DD-r²SCANH with spin-orbit coupling gives K$_2$PdAs$_2$ [Cmcm] a lowest direct band-to-band transition energy minus band gap in DD-r2SCANH of 0.26 eV.
DFT (r2SCAN) predicts that Ni5RuAl3Te [P4/nmm] has a cell volume per atom of 14.2 Å³ per atom.
DFT (r2SCAN) gives RbGd2H2O2 [P63/mmc] (remark: the magnetic order is undecided) a maximum magnetic moment on an individual atom of 6.89 Bohr magnetons, a magnetization of 1.59 T, an abs(P(E$_F$)) of 84 % and an energy change from FM to the most stable non-FM ordering of -0.4 meV per magnetic atom.
DFT (r2SCAN) gives the (112) surface plane of Ni$_6$SnSb [P4/mmm] (treated as non-magnetic) a surface energy γ of 1.43 J m-2.